With harmonic transition-state theory on RPBE//rev-vdW-DF2, we obtain for the reaction Ru(dmbd)* + O* → Ru(CH3C(CH)C(CH2)CH3)* + OH* on Ru(10-11) (dmbd: 2,3-dimethylbutadiene) a log10 of the forward rate constant in site⁻¹ s⁻¹ at 200 °C and unit coverages of 1.1, a log10 of the forward rate constant in site⁻¹ s⁻¹ at 300 °C and unit coverages of 3.3, a log10 of the forward rate constant in site⁻¹ s⁻¹ at 400 °C and unit coverages of 4.8 and a 300 °C reverse rate constant per site at unit coverages, log10(k/s⁻¹) of 5.5.

With harmonic transition-state theory on RPBE//rev-vdW-DF2, we obtain for the reaction Mo(HI)(NH)I2* → Mo(NH)I2* + HI* on Mo/N-terminated β-Mo2N(001) (remark: a bond is so stretched that an adsorbate may be little more than its pieces; the program warned about an electronic state; the path may not begin at the reactant's pose; only an estimate, as no saddle converged) a log10 k_f(200 °C) in s⁻¹ of 9.9, a log10 k_f(300 °C) in s⁻¹ of 10.4 and a log10 k_f(400 °C) in s⁻¹ of 10.7.

With harmonic transition-state theory on r2SCAN+rVV10//rev-vdW-DF2, we obtain for CH3OH(ads) → CH3O(ads) + H(ads) on Al3Sc(111) with mixed Al/Sc termination (remark: the same calculation in rev-vdW-DF2 missed its lab check on barriers) a log10 k_f(200 °C) in s⁻¹ of 7.6, a log10 k_f(300 °C) in s⁻¹ of 8.5, a log10 k_f(400 °C) in s⁻¹ of 9.2, a 300 °C reverse rate constant per site at unit coverages, log10(k/s⁻¹) of -3.4 and a base-10 logarithm of the reactive sticking coefficient at 300 °C of 0.0.

With harmonic transition-state theory on r2SCAN+rVV10//rev-vdW-DF2, we obtain for *SiClN(C(CH3)(NCH3))(CH3) → *Me-amd + *SiCl on CoSi2(111) (Si-term.) (Me-amd: N,N'-dimethylacetamidinate) (remark: the same calculation in rev-vdW-DF2 missed its lab check on barriers) a log10 k_f(200 °C) in s⁻¹ of -0.1, a log10 k_f(300 °C) in s⁻¹ of 2.1, a log10 k_f(400 °C) in s⁻¹ of 3.7 and a 300 °C reverse rate constant per site at unit coverages, log10(k/s⁻¹) of 1.5.

With harmonic transition-state theory on rev-vdW-DF2, we obtain for the reaction SiBr3N(CH3)2* → N(CH3)2* + SiBr3* on Si-terminated TaSi2(10-12) (remark: this method missed its lab check on barriers) a log10 k_f(200 °C) in s⁻¹ of 2.5, a log10 k_f(300 °C) in s⁻¹ of 4.4, a log10 k_f(400 °C) in s⁻¹ of 5.7, a 300 °C reverse rate constant per site at unit coverages, log10(k/s⁻¹) of -4.9 and a base-10 logarithm of the reactive sticking coefficient at 300 °C of -7.5.

Calculations on the loss of one O atom from adsorbed CCHCH(O)CHC to the Ir(111) surface, leaving CCHCHCHC* and O* with harmonic transition-state theory on r2SCAN+rVV10//rev-vdW-DF2 (remark: the same calculation in rev-vdW-DF2 missed its lab check on barriers) yield a log10 k_f(200 °C) in s⁻¹ of 6.4, a log10 k_f(300 °C) in s⁻¹ of 7.6, a log10 k_f(400 °C) in s⁻¹ of 8.5 and a 300 °C reverse rate constant per site at unit coverages, log10(k/s⁻¹) of -0.2.

Calculations on SiF3N(CH3)2* dissociation to SiF2N(CH3)2* + F* on Ni-terminated δ-Ni2Si(100) (cell axes ordered b < a < c) with harmonic transition-state theory on optB88-vdW//rev-vdW-DF2 (remark: the same calculation in rev-vdW-DF2 missed its lab check on barriers) yield a log10 k_f(200 °C) in s⁻¹ of 1.3, a log10 k_f(300 °C) in s⁻¹ of 3.1, a log10 k_f(400 °C) in s⁻¹ of 4.5, a 300 °C reverse rate constant per site at unit coverages, log10(k/s⁻¹) of 2.0 and a base-10 logarithm of the reactive sticking coefficient at 300 °C of -5.2.

With harmonic transition-state theory on RPBE//rev-vdW-DF2, we obtain for the reaction Rh(acac)(CO)2* + O* → Rh(acac)(CO)* + CO2* on Rh(211) (acac: acetylacetonate) (remark: the path may rise further; only an estimate, as no saddle converged) a log10 of the forward rate constant in site⁻¹ s⁻¹ at 200 °C and unit coverages of -13.6, a log10 of the forward rate constant in site⁻¹ s⁻¹ at 300 °C and unit coverages of -9.1, a log10 of the forward rate constant in site⁻¹ s⁻¹ at 400 °C and unit coverages of -5.9 and a 300 °C reverse rate constant per site at unit coverages, log10(k/s⁻¹) of -2.5.

Calculations on H atom transfer from adsorbed CH2NH2 to the Si-terminated NiSi2(111) surface, leaving CH2NH* with harmonic transition-state theory on RPBE//rev-vdW-DF2 yield a log10 k_f(200 °C) in s⁻¹ of 0.8, a log10 k_f(300 °C) in s⁻¹ of 2.7, a log10 k_f(400 °C) in s⁻¹ of 4.0 and a 300 °C reverse rate constant per site at unit coverages, log10(k/s⁻¹) of 4.8.

Calculations on the reaction Cu(P(CH3)3)(acac)* + H* → Cu(P(CH3)3)* + Hacac* on Al-terminated θ-CuAl2(001) (Hacac: acetylacetone (enol), acac: acetylacetonate) with harmonic transition-state theory on optB88-vdW//rev-vdW-DF2 (remark: the same calculation in rev-vdW-DF2 missed its lab check on barriers; a bond is so stretched that an adsorbate may be little more than its pieces; the barrier may be far too high, as the path may not begin at the reactant's lowest pose; probably too high; only an estimate, as no saddle converged) yield a log10 of the forward rate constant in site⁻¹ s⁻¹ at 200 °C and unit coverages of -5.4, a log10 of the forward rate constant in site⁻¹ s⁻¹ at 300 °C and unit coverages of -1.8 and a log10 of the forward rate constant in site⁻¹ s⁻¹ at 400 °C and unit coverages of 0.8.

With harmonic transition-state theory on r2SCAN+rVV10//rev-vdW-DF2, we obtain for the reaction Zn(C2H5)F* → ZnF* + C2H5* on Mo(110) (remark: the same calculation in rev-vdW-DF2 missed its lab check on barriers) a log10 k_f(200 °C) in s⁻¹ of 11.6, a log10 k_f(300 °C) in s⁻¹ of 11.8, a log10 k_f(400 °C) in s⁻¹ of 11.9, a 300 °C reverse rate constant per site at unit coverages, log10(k/s⁻¹) of 4.4 and a base-10 logarithm of the reactive sticking coefficient at 300 °C of 0.0.

Calculations on SiIOCH(CH2N(CH3)2)(CH3)* dissociation to SiI* + dmap* over NiSi(111) (Ni/Si termination) (dmap: 1-dimethylamino-2-propoxide) with harmonic transition-state theory on rev-vdW-DF2 (remark: this method missed its lab check on barriers; close to its periodic image, so may depend on the cell's size; the barrier may be too low, as DFT didn't follow the whole path) yield a log10 k_f(200 °C) in s⁻¹ of 11.3, a log10 k_f(300 °C) in s⁻¹ of 11.4, a log10 k_f(400 °C) in s⁻¹ of 11.5 and a 300 °C reverse rate constant per site at unit coverages, log10(k/s⁻¹) of 3.6.